amorphous SiO2 with 4.1 Si-CH3 per nm², surface Si atom (bonded to 4 O; 2.2 Å below the adsorbate-free surface's top heavy atom) beside reacted RuO4 (turned into CH3O4Ru (with CH3 from the slab, on Si)), coverage 0.69 per nm²
functional: HSE06 ΔSCF on r²SCAN+rVV10 geometries
remark: its lab check passed, but had no case like this; one small patch, and a learned potential made the glass; other products may be lower
Si 2p3/2 core ionization energy (relative to the vacuum level of the surface with no adsorbate, calibrated using one experimental peak): 108.06 eV
Si 2p3/2 binding energy shift relative to the substrate peak: -0.05 eV

bare Si(100) p(2×2) surface with tilted dimers, surface Si atom (bonded to 3 Si, and to F of the adsorbate; 0.6 Å below the adsorbate-free surface's top heavy atom) beside intact adsorbed CH3F, θ = 0.85 nm⁻²
functional: PBEsol ΔSCF on r²SCAN+rVV10 geometries
Si 2p3/2 core ionization energy (relative to the vacuum level of the surface with no adsorbate, calibrated using one experimental peak): 105.19 eV
Si 2p3/2 binding energy shift relative to the substrate peak: 0.85 eV